First-principles data

Task: estimate the r2SCAN result for the (100) face of Fe2Ni8Ge [C2/m, #12].
Answer: work function 4.7 eV